At the DFT (r2SCAN) level, the V_Ba (q = 0) defect (14-fold site) in Ba5Sb3 (P6_3/mcm) (32-atom supercell) shows a DOS within ~0.4 eV of EF of 0.337 states/eV per atom. According to DFT (LDA), anti-CdI2-type Ti2O (P-3m1) has a DOS within ~0.4 eV of EF of 0.429 states/eV per atom. According to hybrid DFT (HSE06), a neutral Ir vacancy (site 2 of 3) in La2Ir4SbAs3 (P-4m2) (30-atom cell) has a DOS within ~0.4 eV of EF of 0.381 states/eV per atom. At the hybrid DFT (HSE06) level, the Ag_Pt defect (site 3 of 5) in Pt12Ni3Cu (P4/mmm) (8.33% Ag doping) (remark: doubtful: the cell isn't fully relaxed) shows a DOS within ~0.4 eV of EF of 0.543 states/eV per atom, a near-EF spin polarization of -9.43 %, a total magnetization of the cell of 6.851 Bohr magnetons and a largest single-site spin moment (m_max) of 1.446 Bohr magnetons. At the DFT (r2SCAN) level, the Rh_Ru (q = 0) defect in RuRh2Al3 (P4/mmm) (24-atom supercell) shows a DOS within ~0.4 eV of EF of 0.215 states/eV per atom. At the DFT-PBEsol level, Co4ZnGa3 (P4/mmm) shows a DOS within ~0.4 eV of EF of 0.557 states/eV per atom. According to DFT (r2SCAN), the Sr_Y defect (15-fold site) in Y5As3 (P6_3/mcm) (substitution level 1/20) has a DOS within ~0.4 eV of EF of 0.671 states/eV per atom. At the hybrid DFT (HSE06) level, the In_Ca (q = 0) defect in SrCaPd4In2 (P-6m2) (32-atom supercell) shows a DOS within ~0.4 eV of EF of 0.385 states/eV per atom. At the hybrid DFT (HSE06) level, Zr10Si7 (P-31m) shows a DOS within ~0.4 eV of EF of 0.445 states/eV per atom. At the DFT-PBEsol level, the C_P defect in CaIrNiP2 (I-4m2) (substitution level 1/10) shows a DOS within ~0.4 eV of EF of 0.490 states/eV per atom. At the hybrid DFT (HSE06) level, Ca substituting for Sc in Y4ScAs5 (I4/m) (1 in 4) shows a DOS within ~0.4 eV of EF of 0.107 states/eV per atom. According to BEEF-vdW, the V_Ge (q = 0) defect (site 7 of 9) in Ge9Si2C (P3m1) (48-atom supercell) has a DOS within ~0.4 eV of EF of 0.127 states/eV per atom.